[PBE+U] NiAg2Se2O6 (R-3m): formation energy per atom = -0.98 eV atom⁻¹
[DFT (PBEsol)] Li3AuO (Pm-3m): formation energy per atom = -1.17 eV atom⁻¹
[r2SCAN meta-GGA] W3NbSe8 (Imm2) (remark: doubtful: it includes the strain energy of another functional's geometry): formation energy per atom = -0.66 eV atom⁻¹
[DFT-LDA] Ge3As4 (P31c) (remark: doubtful: it includes the strain energy of another functional's geometry): formation energy per atom = 0.14 eV atom⁻¹
[PBE+U] olivine-type CoCaSiO4: formation energy per atom = -2.85 eV atom⁻¹
[DFT (PBE)] Ga3V (Pm-3n) (remark: not the ground state; doubtful: it includes the strain energy of another functional's geometry): formation energy per atom = 0.08 eV atom⁻¹
[DFT-LDA] Cd3SeTe2 (I-4m2): formation energy per atom = -0.41 eV atom⁻¹
[DFT (PBEsol)] cubic perovskite SnSrO3: formation energy per atom = -2.28 eV atom⁻¹
[optB88-vdW] YAl2N3 (Immm): formation energy per atom = -1.44 eV atom⁻¹
[r2SCAN meta-GGA] D022 TaAl3 (I4/mmm): formation energy per atom = -0.37 eV atom⁻¹ [lab value: formation enthalpy -26.1 kcal/mol (298 K)]
[RPBE] MoV2NbO6 (R3) (remark: doubtful: it includes the strain energy of another functional's geometry): formation energy per atom = -1.91 eV atom⁻¹
[PBE+D3(BJ)] Hg6PAs (P-6m2): formation energy per atom = 0.32 eV atom⁻¹